* LiCd2InTe4 (I-42m): DFT (PBEsol) softest optical mode frequency at q = 0 (negative if unstable) 36.86 cm-1